Simulation summary

HCOOH* → CHOH* + O* on Ru(10-15) | RPBE//rev-vdW-DF2 | barrier height from the adsorbed reactant to the transition state 0.87 eV | E_a,app (from the gas-phase reactant) 0.35 eV